DFT results

pyrite-type GeN₂, silicon atom occupying a germanium lattice site by the study of a defect (r2SCAN, against HSE06's band edges) => defect formation energy (DFE) with E_F at the center of the band gap, under defect-favoring growth conditions 0.33 eV
tetragonal Ca₂Ge₇O₁₆ in P4̄b2, No. 117, germanium self-interstitial by the study of a defect (r2SCAN, against HSE06's band edges) => defect formation energy (DFE) with E_F at the center of the band gap, under defect-favoring growth conditions 0.47 eV, interstitial E_f at E_F = E_g/2 (elemental chemical potential) 0.47 eV
cubic Mg₂GeO₄ (magnesium orthogermanate) in Fd3̄m, No. 227, aluminum atom occupying a germanium lattice site by the study of a defect (r2SCAN, against HSE06's band edges, with one trapped carrier's self-interaction removed) => defect formation energy (DFE) with E_F at the center of the band gap, under defect-favoring growth conditions 0.73 eV
monoclinic GaIn₂Cu₃Se₆ in C2, No. 5, palladium atom occupying a copper lattice site by the study of a defect (r2SCAN, against HSE06's band edges) => defect formation energy (DFE) with E_F at the center of the band gap, under defect-favoring growth conditions 1.02 eV
hexagonal Bi₂Ge₃O₉ in P6₃/m, No. 176, lead atom occupying a bismuth lattice site by the study of a defect (r2SCAN, against HSE06's band edges, with one trapped carrier's self-interaction removed) => defect formation energy (DFE) with E_F at the center of the band gap, under defect-favoring growth conditions 0.33 eV
tetragonal ZnCdSi₂As₄ in I4̄, No. 82, germanium atom occupying an arsenic lattice site by the study of a defect (r2SCAN, against HSE06's band edges) => defect formation energy (DFE) with E_F at the center of the band gap, under defect-favoring growth conditions 0.68 eV, defect formation energy at mid-gap on the lowest-energy site under the most favorable growth conditions 0.68 eV
Al7BN8 in Cm, interstitial Ar by the study of a defect (r2SCAN, against HSE06's band edges) => defect formation energy (DFE) with E_F at the center of the band gap, under defect-favoring growth conditions 8.12 eV, interstitial E_f at E_F = E_g/2 (elemental chemical potential) 8.12 eV
triclinic C₅H₄O₂N₄ in P1̄, No. 2, iron atom occupying a nitrogen lattice site by the study of a defect (r2SCAN+rVV10, against HSE06's band edges) => defect formation energy (DFE) with E_F at the center of the band gap, under defect-favoring growth conditions 1.60 eV
tetragonal SnBe₂GeAs₄ in I4̄, No. 82, magnesium atom occupying a germanium lattice site by the study of a defect (r2SCAN, against HSE06's band edges) => defect formation energy (DFE) with E_F at the center of the band gap, under defect-favoring growth conditions 0.79 eV, defect formation energy at mid-gap on the lowest-energy site under the most favorable growth conditions 0.79 eV
orthorhombic SnBaNa in Imm2, No. 44, hydrogen interstitial defect by the study of a defect (r2SCAN, against HSE06's band edges) => defect formation energy (DFE) with E_F at the center of the band gap, under defect-favoring growth conditions 0.34 eV
tetragonal Y₃Si₆N₁₁ in P4bm, No. 100, palladium interstitial defect by the study of a defect (r2SCAN, against HSE06's band edges) => defect formation energy (DFE) with E_F at the center of the band gap, under defect-favoring growth conditions 2.07 eV, interstitial E_f at E_F = E_g/2 (elemental chemical potential) 1.82 eV
monoclinic La₂O₄ in C2/m, No. 12, lithium interstitial defect by the study of a defect (r2SCAN, against HSE06's band edges) => defect formation energy (DFE) with E_F at the center of the band gap, under defect-favoring growth conditions 1.07 eV, interstitial E_f at E_F = E_g/2 (elemental chemical potential) -1.69 eV